Calculated properties

Crystal & Theory & R(Al-S_LG) in the reactant, LG = leaving group [angstrom] & Summed Wiberg-Mayer bond order to the departing ligand & Inverse compliance constant of the breaking bond [N/m] & q_Bader(LG), reactant (LG = leaving group) [e] & Electronic dissociation energy to unrelaxed fragments [kJ mol⁻¹] \\
\hline
gas-phase reaction AlMe2Cl(SMe2) → AlMe2Cl + Me2S & PBE0-D3(BJ) & 2.463 & 0.48 & 67 & 0.03 & 122 \\
the gas-phase reaction AlCl3(SMe2) → AlCl3 + Me2S & PBE0-D3(BJ) & 2.384 & 0.52 & 99 & 0.05 & 168 \\
gas-phase reaction AlMeCl2(SMe2) → AlMeCl2 + Me2S & PBE0-D3(BJ) & 2.427 & 0.50 & 81 & 0.04 & 142 \\